At the r²SCAN level, rhombohedral TlCaF3 in No. 161 shows an average surface energy of the equilibrium crystal shape of 0.40 J m⁻², a Wulff shape flatness of 1, an elongation of the equilibrium morphology of 1 and a ΔEf (5 nm particle) of -3.201 eV atom⁻¹. According to r²SCAN, tetragonal SrCa2Ti2O7 in No. 139 has an average surface energy of the equilibrium crystal shape of 1.10 J m⁻², a largest {hkl} Wulff area fraction of 31 %, a Wulff shape flatness of 1, an elongation of the equilibrium morphology of 1.06, a Wulff shape sphericity Ψ of 0.89 and a ΔEf (5 nm particle) of -3.280 eV atom⁻¹. According to r2SCAN+rVV10, tetragonal ordered ThNI0.5Cl0.5 in No. 99 (face: (0 0 1)) has an average surface energy of the equilibrium crystal shape of 0.51 J m⁻², a largest {hkl} Wulff area fraction of 69 %, a Wulff shape flatness of 4.85, an elongation of the equilibrium morphology of 1, a Wulff shape sphericity Ψ of 0.64 and a ΔEf (5 nm particle) of -2.128 eV atom⁻¹. At the r²SCAN level, ThOSe in P4/nmm shows an average surface energy of the equilibrium crystal shape of 0.67 J m⁻², a largest {hkl} Wulff area fraction of 53 %, a Wulff shape flatness of 2.64, an elongation of the equilibrium morphology of 1, a Wulff shape sphericity Ψ of 0.79 and a ΔEf (5 nm particle) of -3.103 eV atom⁻¹.